gaseous Ca(mmp)2, mmp: 1-methoxy-2-methyl-2-propoxo by PBE0-D3(BJ) -> shortest center-to-ligand Ca-O distance 2.129 Å, longest center-to-ligand Ca-O distance 2.386 Å, q(Ca) of the central atom, IAO 1.82 e, q_Bader(Ca), central atom 1.63 e